Computed values

CsCo₂Ta₃O₁₀ [P4/mmm, tetragonal] by DFT (r2SCAN) → calculated E_CBM − E_VBM over the mesh k-points only (may exceed the true Eg, taken as 0 if below 0.1 eV) 0.27 eV
PtNiC [Fdd2] by DFT-PBE → calculated E_CBM − E_VBM over the mesh k-points only (may exceed the true Eg, taken as 0 if below 0.1 eV) 0.00 eV
Li₆VCr₂F₁₈ [P3̄m1, trigonal] by PBE+U → calculated E_CBM − E_VBM over the mesh k-points only (may exceed the true Eg, taken as 0 if below 0.1 eV) 0.86 eV
La₂CoGaO₆ [R3̄, rhombohedral] by DFT (r2SCAN) → calculated E_CBM − E_VBM over the mesh k-points only (may exceed the true Eg, taken as 0 if below 0.1 eV) 1.54 eV
Nd₃NiAlS₇ [P6₃, hexagonal] by DFT-PBE (remark: 4f levels left out) → calculated E_CBM − E_VBM over the mesh k-points only (may exceed the true Eg, taken as 0 if below 0.1 eV) 0.86 eV
VFe₈Zn₃O₁₆ [P4̄m2, tetragonal] by DFT (r2SCAN) → calculated E_CBM − E_VBM over the mesh k-points only (may exceed the true Eg, taken as 0 if below 0.1 eV) 0.00 eV
Mn₂Nb₂O₇ [Fd3̄m, cubic] by DFT (r2SCAN) → calculated E_CBM − E_VBM over the mesh k-points only (may exceed the true Eg, taken as 0 if below 0.1 eV) 1.84 eV
KNaMnO₂ [Cccm, orthorhombic] by DFT (r2SCAN) → calculated E_CBM − E_VBM over the mesh k-points only (may exceed the true Eg, taken as 0 if below 0.1 eV) 1.38 eV
Cr₃P₂O₈ [P2₁/c, monoclinic] by PBE+U → calculated E_CBM − E_VBM over the mesh k-points only (may exceed the true Eg, taken as 0 if below 0.1 eV) 2.50 eV
Mn₄Co₃O₈ [C2/m, monoclinic] by DFT (r2SCAN) → calculated E_CBM − E_VBM over the mesh k-points only (may exceed the true Eg, taken as 0 if below 0.1 eV) 0.79 eV
EuZnCl₄ [Pnna, orthorhombic] by PBE+U → calculated E_CBM − E_VBM over the mesh k-points only (may exceed the true Eg, taken as 0 if below 0.1 eV) 2.87 eV
Hf₉Re₃MnP [P6₃/mmc, hexagonal] by DFT-PBE → calculated E_CBM − E_VBM over the mesh k-points only (may exceed the true Eg, taken as 0 if below 0.1 eV) 0.00 eV
K₆TiCr₂F₁₈ [P321, trigonal] by PBE+U → calculated E_CBM − E_VBM over the mesh k-points only (may exceed the true Eg, taken as 0 if below 0.1 eV) 1.99 eV
Mo₂Ni₃P [P6₃/mmc, hexagonal] by DFT-PBE → calculated E_CBM − E_VBM over the mesh k-points only (may exceed the true Eg, taken as 0 if below 0.1 eV) 0.00 eV
MnTi₂As₂O₁₀ [P2₁/c, monoclinic] by DFT (r2SCAN) → calculated E_CBM − E_VBM over the mesh k-points only (may exceed the true Eg, taken as 0 if below 0.1 eV) 1.90 eV
α-NiMoO₄ by DFT (r2SCAN) → calculated E_CBM − E_VBM over the mesh k-points only (may exceed the true Eg, taken as 0 if below 0.1 eV) 2.40 eV